RPBE//rev-vdW-DF2 run on AlH(CH3)Br(ads) → Al(CH3)Br(ads) + H(ads) on Al-terminated γ-TiAl(110) (remark: this method puts whole depositions too far uphill) finished: reaction energy relative to isolated adsorbed species, without coadsorbate interactions = -0.42 eV
RPBE//rev-vdW-DF2 run on reaction IrO(Cp)* → IrO* + (Cp)* on Ir(111) (remark: this method puts whole depositions too far uphill) finished: reaction energy relative to isolated adsorbed species, without coadsorbate interactions = -0.66 eV
rev-vdW-DF2//r2SCAN+rVV10 run on amorphous HfO2 surface with an OH density of 6.7 nm⁻², reaction [C4H9S]* + HfCp2Me2 → Me* + [C4H9S]Hf(C5H5)2Me (HfCp2Me2 = bis(cyclopentadienyl)dimethylhafnium) at a full inhibitor layer of butanethiol (bound by BuSH + OH* → C4H9S* + H2O; 3.3 per nm²), lateral cell area: 1.19 nm² (remark: not checked against measurements; one patch of a glass that a learned potential made; the separated products may be too high) finished: overall reaction energy, separated reactants to separated products = 0.37 eV
r2SCAN+rVV10//rev-vdW-DF2 run on bond scission of adsorbed BCl2 that gives BCl* and Cl* on tungsten (110) (remark: not checked against measurements) finished: reaction energy relative to isolated adsorbed species, without coadsorbate interactions = -1.31 eV
optB88-vdW//r2SCAN+rVV10 run on amorphous Si3N4 with 4.3 NH2 and 4.3 NH per nm², reaction N-H* + BuCHCH2 → N-(BuCHCH2·H)* (BuCHCH2 = 1-hexene), 1.16 nm² cell (remark: not checked against measurements; its edge-sharing tetrahedra may be unusually reactive; one patch of a glass that a learned potential made; the slab has a lower form) finished: energy of the adsorbed products relative to the separated reactants = -1.10 eV
rev-vdW-DF2 run on AlH(CH3)2Cl* + TaCl4* -> Al(CH3)2Cl* + TaHCl4* on Al-terminated Al3Ta (110) (remark: this method puts whole depositions too far uphill; the program warned about an electronic state) finished: reaction energy relative to isolated adsorbed species, without coadsorbate interactions = 0.14 eV
rev-vdW-DF2 run on the reaction cyclo[CH2CH2CH2CH2CH2]* → cyclo[CH2CH2CH2CH2CH]* + H* on Si-terminated CoSi2(111) (remark: not checked against measurements) finished: reaction energy relative to isolated adsorbed species, without coadsorbate interactions = -0.16 eV
r2SCAN on r2SCAN+rVV10 geometries run on fluorinated silicate glass (SiOF) containing 7 at.% F (Si36F8O68 cell), reaction Si-O + HF → Si-F + H-O of one molecule with one Si-O bond, one scissile bond of 1.63 Å selected for a low-lying transition state, with 4 O around the target Si and 2 Si around the leaving O, whose other bond is at 132° to it (remark: the same calculation in r2SCAN+rVV10 missed its lab check on reaction energies; the glass is a bond-switching model) finished: ΔE_rxn (vs. free molecule + empty glass, negative = favourable) = 0.21 eV
optB88-vdW//rev-vdW-DF2 run on reaction chain-C6* → CCCC* + C2* on Si-terminated PtSi(011) (axes b < a < c), chain-C6: a chain of bare carbon atoms (remark: not checked against measurements) finished: reaction energy relative to isolated adsorbed species, without coadsorbate interactions = 0.94 eV
rev-vdW-DF2 run on bond scission of adsorbed HCO that gives CO* and H* on nickel (111) (remark: not checked against measurements) finished: reaction energy relative to isolated adsorbed species, without coadsorbate interactions = -1.26 eV
r2SCAN+rVV10 run on amorphous Ta2O5 surface with an OH density of 4.7 nm⁻², reaction O-H* + Ru(tmm)(CO)3 → O-Ru(CO)3(tmm·H)* (Ru(tmm)(CO)3 = tricarbonyl(trimethylenemethane)ruthenium), lateral cell area: 1.27 nm² (remark: not checked against measurements; one patch of a glass that a learned potential made; the slab has a lower form) finished: energy of the adsorbed products relative to the separated reactants = -0.92 eV
ωB97M-V//r2SCAN+rVV10 run on hydrogen-passivated Si0.5Ge0.5(100)-(2×1) surface with a single H on every dimer atom, reaction SiH4 → SiH3* + H* (opening one of the surface's Si-Ge bonds), lateral cell area: 1.22 nm² (remark: not checked against measurements; one random arrangement of the alloy) finished: energy of the adsorbed products relative to the separated reactants = -0.31 eV
optB88-vdW//rev-vdW-DF2 run on bond scission of adsorbed C2H5 that gives CH3CH* and H* on rhodium (111) (remark: not checked against measurements) finished: reaction energy relative to isolated adsorbed species, without coadsorbate interactions = -0.18 eV
optB88-vdW//rev-vdW-DF2 run on the reaction Ni(CH2CHCH2)(Cp)* + H* → Ni(CH2CHCH2)* + CpH* on Ni/Si-terminated NiSi(010) (axes b < a < c) (remark: this method puts whole depositions too far uphill) finished: reaction energy relative to isolated adsorbed species, without coadsorbate interactions = -2.15 eV
optB88-vdW//r2SCAN+rVV10 run on bare Ru(0001) surface, reaction HfCl4 → HfCl3* + Cl* at a full inhibitor layer of pivalic acid (bound by tBuCOOH → C5H9O2* + ½ H2; 3.8 per nm²), less one molecule per cell,, lateral cell area: 1.57 nm² (remark: not checked against measurements; the inhibitors move aside, over an unknown barrier) finished: energy of the adsorbed products relative to the separated reactants = -2.09 eV
optB88-vdW//rev-vdW-DF2 run on reaction Ti(N(CH3)2)2(NH3)Cl* → Ti(N(CH3)2)2(HCl)(NH2)* on N/Ti-terminated TiN(100) (remark: this method puts whole depositions too far uphill) finished: reaction energy relative to isolated adsorbed species, without coadsorbate interactions = 1.65 eV
ωB97M-V//r2SCAN+rVV10 run on amorphous Al2O3 with 7.2 OH per nm², reaction OH* + FC6H4NH2 → C6H5FN* + H2O, 1.11 nm² cell (remark: not checked against measurements; one patch of a glass that a learned potential made; the slab has a lower form) finished: energy of the adsorbed products relative to the separated reactants = -0.38 eV, overall reaction energy, separated reactants to separated products = 0.11 eV, reaction energy between isolated reactants and isolated products, surface annealed = -0.10 eV, by-product desorption energy = 0.48 eV
r2SCAN+rVV10 run on (101) face of α-cristobalite (SiO2) bearing 4.9 chlorine atoms per square nanometer, reaction aniline → NHPh* + H* (by N-H scission, opening one of the surface's Si-O bonds), lateral cell area: 1.63 nm² (remark: not checked against measurements) finished: energy of the adsorbed products relative to the separated reactants = 0.72 eV
HSE06-D3(BJ)//r2SCAN+rVV10 run on otherwise H-terminated Si(110), reaction SiH3* + H* → SiH2* + H2(g) (elimination from an adsorbed fragment; the group's H leaves with the other site's H) at two bonded surface atoms (Si-SiH3 and Si-H), 1.25 nm² slab cell (remark: not checked against measurements) finished: energy change of reaction to the separated products at the most favorable site identified = 1.71 eV
r2SCAN+rVV10//rev-vdW-DF2 run on bond scission of adsorbed CH2C(O)CHC(CH)O that gives CH2C(O)CHC(C)O* and H* on cobalt (0001) (remark: not checked against measurements; its magnetic state may differ from rev-vdW-DF2's) finished: reaction energy relative to isolated adsorbed species, without coadsorbate interactions = 0.25 eV
RPBE//rev-vdW-DF2 run on bond scission of adsorbed CF2C(O)CCO that gives CFC(O)CCO* and F* on copper (111) (remark: not checked against measurements) finished: reaction energy relative to isolated adsorbed species, without coadsorbate interactions = -0.02 eV
PBE0-D3(BJ) on r2SCAN+rVV10 geometries run on amorphous-phase Al3O3N, reaction Al-N + H2O → Al-OH + H-N of one molecule with one Al-N bond, for cleavage of one typical Al–N bond of length 1.89 Å, Al center bound to 2 O and 2 N, departing N bound to 4 Al, angles at N of 95°, 105° and 127° to the bond (remark: the same calculation in r2SCAN+rVV10 missed its lab check on reaction energies; a learned potential made the glass; other bonds change too; the search is unsure in glasses with a metal; the molecule falls apart with no barrier; the attacked bond doesn't fully break) finished: ΔE_rxn (vs. free molecule + empty glass, negative = favourable) = 0.48 eV
r2SCAN+rVV10//rev-vdW-DF2 run on HCHO_ad → HCO_ad + H_ad on RhSi(011) (MnP-type, Si-terminated, axes b < a < c) (remark: not checked against measurements) finished: reaction energy relative to isolated adsorbed species, without coadsorbate interactions = 0.44 eV
r2SCAN+rVV10//rev-vdW-DF2 run on CHCHCHCCCHO* fragmentation step giving CHCCCHO* + C2H2* on an Mo(110) slab (remark: not checked against measurements) finished: reaction energy relative to isolated adsorbed species, without coadsorbate interactions = -1.11 eV
rev-vdW-DF2 run on I loss from SiI2N(C(CH3)(NCH3))(CH3)* to give SiIN(C(CH3)(NCH3))(CH3)* + I* on the Ru/Si-terminated (110) facet of RuSi (CsCl prototype) (remark: not checked against measurements) finished: reaction energy relative to isolated adsorbed species, without coadsorbate interactions = -0.40 eV
rev-vdW-DF2 run on the reaction Al(CH3CH(CH2)CH3)* + H* → Al* + CH3CH(CH3)CH3* on Al/Ir-terminated IrAl(110) (remark: this method puts whole depositions too far uphill) finished: reaction energy relative to isolated adsorbed species, without coadsorbate interactions = 0.64 eV
rev-vdW-DF2//r2SCAN+rVV10 run on Ta(110) + 3.3 Cl nm⁻² (terrace), etch step *TaCl + *Cl → TaCl2(g) (the Ta is an adatom, and takes Cl from the terrace), lateral cell area of 1.23 nm² (remark: not checked against measurements) finished: reaction energy with the adsorbed products as the final state = -0.15 eV
rev-vdW-DF2 on r2SCAN+rVV10 geometries run on Si27C18O45H54 model of organosilicate glass (SiCOH) with a methyl-to-silicon ratio of 2:3, reaction Si-O + H2O → Si-OH + H-O of one molecule with one Si-O bond, one scissile bond of 1.63 Å selected for a low-lying transition state, with 4 O around the target Si and 2 Si around the leaving O, whose other bond is at 126° to it (remark: the same calculation in r2SCAN+rVV10 missed its lab check on reaction energies; the glass is a bond-switching model) finished: ΔE_rxn (vs. free molecule + empty glass, negative = favourable) = -0.25 eV
RPBE//rev-vdW-DF2 run on elementary step CHCCHCC* → CCCHCC* + H* at the Al/Ni-terminated (110) surface of NiAl (remark: not checked against measurements) finished: reaction energy relative to isolated adsorbed species, without coadsorbate interactions = 0.36 eV
RPBE//rev-vdW-DF2 run on Cl atom transfer from adsorbed SiCl3 to the Si-terminated TaSi2(10-12) surface, leaving SiCl2* (remark: not checked against measurements) finished: reaction energy relative to isolated adsorbed species, without coadsorbate interactions = -0.17 eV
rev-vdW-DF2 run on reaction TiI4* + SiH3* → TiI3* + SiH3I* on Si-terminated TiSi(210) (axes b < c < a) (remark: this method puts whole depositions too far uphill) finished: reaction energy relative to isolated adsorbed species, without coadsorbate interactions = -0.06 eV
HSE06-D3(BJ)//r2SCAN+rVV10 run on amorphous Si2N2O surface terminated with 1.7 NH2, 3.4 OH and 3.4 NH groups per nm², reaction N-H* + SiCl4 → N-SiCl3* + HCl, lateral cell area: 1.18 nm² (remark: not checked against measurements; its edge-sharing tetrahedra may be unusually reactive; one patch of a glass that a learned potential made; the adsorbed by-product has given its proton to another atom; the slab has a lower form) finished: energy of the adsorbed products relative to the separated reactants = -1.07 eV, by-product desorption energy = 0.84 eV